1. boron nitride, B PKA, hexagonal BN structure, atom with 3 N neighbours, 192 atoms at 0 K, lattice from r2SCAN+rVV10, recoil direction [0.37 -1 0.63 0.62] (58° from a bond), passing 0.6 Å from the N atom 4.1 Å along the path, one run with a 39.1 eV recoil: r2SCAN molecular dynamics number of vacant B sites left 1, number of vacant N sites left 0.00, number of atoms left out of place (interstitial, shifted or on another element's site) 1, number of atoms that took a like atom's site 0.00, final distance of the struck atom from its site 5.9 Å